With r2SCAN+rVV10 shifted to the HSE06 gap, we obtain for Pb2(HF2)F3 in Cmcm a refractive index extrapolated to infinite wavelength of 1.55, an electronic contribution to the dielectric constant of 2.41, a n(589 nm) of 1.58, a Δn(λ → ∞) of 0.023, a birefringence (λ = 589 nm) of 0.027 and an Abbe value of 34.